First-principles data

clinohedrite (CaZnSiO₄·H₂O) | Boltzmann equation in r2SCAN | coherence fraction κC/(κP + κC) at 300 K from r2SCAN BTE calculations 8.00 % | r2SCAN Boltzmann-transport lattice thermal conductivity anisotropy (highest/lowest direction) at 300 K 1.38 | lattice thermal conductivity along the least conductive direction at 300 K (r2SCAN) 3.60 W m⁻¹ K⁻¹ | ⟨Γ/ω⟩ (phonon BTE, r2SCAN, 300 K) 2.30 % | average κL at 300 K (BTE, r2SCAN) 4.42 W m⁻¹ K⁻¹
RaCu₂O₂ in I4₁/amd, (100)-oriented surface | r²SCAN | γ_surf 0.63 J/m^2
Tl₂Cu₃(SeO₃)₆ in P1̄ | r2SCAN+U with independent particles and r2SCAN+U's gap | spread of the absorption onset energy E_onset between polarisations 0.18 eV | high-frequency dielectric constant ε∞ in the independent-particle approximation 4.42 | abs. coeff. (589 nm) 0.00 per μm | theoretical maximum solar cell efficiency for a film 50 nm thick 8.2 %
InGeTe₃ in R3̄ | an optimally tuned hybrid (PBE-based) | tuned percentage of short-range HF exchange 23.3 % | Wannier spread Ω of the orbital used for tuning 6.44 Å²
Sr₆CdZr(BO₃)₆ in R3̄ | HSE06 | volume 12.8 Å³ per atom
Hf5Sn4 in P63/mcm | r2SCAN+rVV10 | total magnetic moment per atom 0.00 μB per atom
magnesite (MgCO3) in R-3c | r2SCAN+rVV10 | density 3.05 g/cm³ | decomposition energy (negative if stable) -178 meV per atom | cohesive energy Ec 5.87 eV atom⁻¹; vs experimental value: density 2.958 g/cm³ (magnesite), cohesive energy 2707.7 kJ/mol (298 K)
MgNiP₂O₇ in C2 | r2SCAN+U | largest atomic magnetic moment 1.74 μ_B | Js 0.00 T | energy of the lowest non-ferromagnetic order relative to the ferromagnetic state -2 meV per magnetic atom